{"formula": "monoclinic HfO2(-111) fluorinated to 18.3 F atoms/nm²", "case": "surface Hf atom (bonded to 3 O and 4 F, and to O of the adsorbate; 2.2 Å below the adsorbate-free surface's top heavy atom) beside intact adsorbed RuO4, at a coverage of 0.76/nm²", "xc": "r²SCAN ΔSCF on r²SCAN+rVV10 geometries", "remark": "its lab check passed, but had no case like this; the surface is metastable, as it has a lower form; a bond of the surface opens; less sure for a transition metal in a compound", "core-level Hf 4f7/2 binding-energy shift (relative to the substrate's own line) [eV]": 1.03, "initial-state part of the Hf 4f7/2 shift (relative to the substrate's own line) [eV]": 0.82, "final-state (screening) part of the Hf 4f7/2 shift (relative to the substrate's own line) [eV]": 0.21}